Simulation summary

Crystal & Space group & System & Functional & Remark & Electron band mass [m_e] \\
\hline
potassium indium chloride KInCl$_{3}$ & R$\bar{3}$, #148 & - & N12 & - & 0.63 \\
BaSrCdP2 & Cmc21 & on the lattice of BaSrZnP2 & r2SCAN meta-GGA & doubtful & 0.39 \\